Computed values

Q: What does PBEsol give for the point defect V_Se^{0} in a sheet of ordered AlSe0.5S0.5 (36-atom supercell) (remark: doubtful)?
A: The electron affinity is 4.27 eV.

Task: estimate the MS2 result for the (001) surface of SnGeO4 (I41/a) (8.0 Å film).
Answer: electron affinity 6.43 eV

Q: What does LDA give for a two-dimensional (2D) nanosheet of alpha-SnO (2L)?
A: The electron affinity is 3.72 eV.
When SnO (P4/nmm) is measured, the electron affinity is 3.8 eV (printed film about 4 nm thick, UPS).

Task: estimate the HSE06@PBE result for the (110) surface of MgSnP2 (I-42d) (6.3 Å film).
Answer: electron affinity 4.52 eV

Q: What does PBEsol give for the (100) surface of Mg5ZnO6 (C2/m) (6.3 Å film)?
A: The electron affinity is 2.05 eV.

Task: estimate the HSE06 result for a (10-10)-oriented wurtzite GaSb surface (film thickness 15.2 Å).
Answer: electron affinity 3.78 eV
In the lab, GaSb (F-43m) shows an electron affinity of 4.1 eV.

Task: estimate the HSE06@PBE result for a thin film exposing the (100) face of ordered Ga0.5Al0.5N (~10 Å slab cut parallel to {11-20} of the hexagonal parent structure, with Sb occupying the outermost Al sites).
Answer: electron affinity 2.56 eV

Task: estimate the PBE0@PBE result for a (010)-oriented GaBAl2As2Sb2 surface (Cm) (film thickness 10.0 Å).
Answer: electron affinity 3.82 eV

Task: estimate the r²SCAN+D4 result for the (0001) surface of Lu2S3 (R-3c) (12.0 Å film).
Answer: electron affinity 4.93 eV

Q: What does TPSS give for a (010)-oriented Al3P2As surface (Imm2) (film thickness 5.9 Å)?
A: The electron affinity is 5.15 eV.

Task: estimate the HSEsol result for a two-dimensional (2D) nanosheet of ordered Cd0.5Hg0.5Cl2 (C2/m) (2L).
Answer: electron affinity 4.84 eV

Q: What does WC give for a (11-20)-oriented ordered Hg0.5Zn0.5Te surface (R3m) (film thickness 8.9 Å)?
A: The electron affinity is 3.97 eV.

Task: estimate the PBE result for a (100)-oriented tetragonal ZrO2 surface (film thickness 5.4 Å).
Answer: electron affinity 2.31 eV
In the lab, ZrO2 (phase not stated) shows an electron affinity of 2.4 eV.

Q: What does PBE give for the (010) surface of InGaPAs (Cm) (10.3 Å film)?
A: The electron affinity is 4.04 eV.

Task: estimate the AM05 result for a thin film exposing the (010) face of InSc2Y3N6 (approximately 7 Å in thickness, {110}-oriented with respect to the parent tetragonal axes).
Answer: electron affinity 2.33 eV

Task: estimate the r2SCAN result for a two-dimensional (2D) nanosheet of SnSSe (P21/m) (2L).
Answer: electron affinity 5.27 eV